Calculated properties

At the r2SCAN meta-GGA level, sodium lithium aluminum hydride (Na2LiAlH6) in Fm-3m, #225 shows an E_f of -0.31 eV atom⁻¹.
According to r2SCAN meta-GGA, fergusonite-type SmTaO4 has an E_f of -3.53 eV atom⁻¹.
According to GGA-PBE, B2 HfOs has an E_f of -0.66 eV atom⁻¹. Experimentally, it has a formation enthalpy of -93.4 kJ/mol.
At the r2SCAN+rVV10 level, K2HfTeO6 in Fm-3m, #225 shows an E_f of -2.36 eV atom⁻¹.
At the r2SCAN+rVV10 level, intermetallic LaZrBi in I4/mmm, #139 shows an E_f of -0.74 eV atom⁻¹.
According to r2SCAN+rVV10, Li2HfCl6 in P-31m has an E_f of -2.15 eV atom⁻¹.
According to r2SCAN meta-GGA, NiAs2 in Pbca has an E_f of -0.28 eV atom⁻¹.
According to r2SCAN meta-GGA, rubidium tin oxide (Rb4SnO4) in P-1, #2 has an E_f of -1.62 eV atom⁻¹.
At the r2SCAN+rVV10 level, cesium protactinium oxide (CsPaO3) in Pm-3m, #221 shows an E_f of -3.36 eV atom⁻¹.
According to GGA-PBEsol, sodium technetium rhodium phosphide (NaTc3Rh3P4) in P-6m2, #187 has an E_f of -0.67 eV atom⁻¹.
According to GGA-PBEsol, TbW2Si2C in P4/mmm, #123 has an E_f of -0.42 eV atom⁻¹.
At the r2SCAN meta-GGA level, intermetallic NiIr2Zn in P4/mmm, #123 shows an E_f of -0.03 eV atom⁻¹.
According to GGA-PBE, Ca3Au in Pnma has an E_f of -0.49 eV atom⁻¹.
At the r2SCAN meta-GGA level, intermetallic OsRh6Ir4 in C2/m, #12 shows an E_f of -0.02 eV atom⁻¹.
At the r2SCAN meta-GGA level, Sr2PO3N in C2/m shows an E_f of -2.58 eV atom⁻¹.
According to r2SCAN meta-GGA, cesium lead lanthanum fluoride (CsPb4LaF12) in Cmmm, #65 has an E_f of -3.00 eV atom⁻¹.
According to r2SCAN meta-GGA, Pt3B2 in R-3c has an E_f of -0.25 eV atom⁻¹.
According to r2SCAN+rVV10, Ba4O3I2 in C222, #21 has an E_f of -2.61 eV atom⁻¹.
At the r2SCAN+rVV10 level, barium hafnium sulfide (Ba2HfS4) in I4/mmm, #139 shows an E_f of -2.26 eV atom⁻¹.
According to r2SCAN+rVV10, ordered WSe1.5S0.5 in P2_1/m, #11 has an E_f of -0.69 eV atom⁻¹.
According to r2SCAN+rVV10, Y2IrSn in Fm-3m has an E_f of -0.67 eV atom⁻¹.
According to r2SCAN+rVV10, intermetallic Ca2OsIr in Fm-3m, #225 (no spin) has an E_f of 0.54 eV atom⁻¹.
At the r2SCAN meta-GGA level, ThRhSb in Pnma shows an E_f of -1.08 eV atom⁻¹.
At the r2SCAN meta-GGA level, LaZrPtH in P4/nmm shows an E_f of -0.81 eV atom⁻¹.